1. m-hafnia, W–C defect pair (W<sub>Hf</sub>–C<sub>O</sub>), charge +1, spin 1/2, on the O site with 4 Hf at a mean 2.20 Å, about C1 symmetry, nucleus: Hf with 6 O at 2.02 to 2.29 Å and 1 C at 2.33 Å, 2.33 Å from the atom with the most spin: PBEsol on HSE06 geometries (remark: hardly checked against measurements for such a metal; this charge is never the stable one; the isotropic part lacks core polarization) isotropic ¹⁷⁷Hf hyperfine coupling a 17.5 MHz, axial ¹⁷⁷Hf hyperfine coupling b (A∥ = a + 2b) 3.20 MHz